DFT results

scalar-relativistic r2SCAN gives an isolated system of one neutral lutetium atom and one neutral rhenium atom (lowest-energy electronic state found) a highest occupied orbital energy (1.5 Å apart) of -3.41 eV, a highest occupied orbital energy (1.6 Å apart) of -3.13 eV, a highest occupied orbital energy (1.8 Å apart) of -3.64 eV, a highest occupied orbital energy (2 Å apart) of -3.70 eV and a highest occupied orbital energy (2.2 Å apart) of -3.81 eV.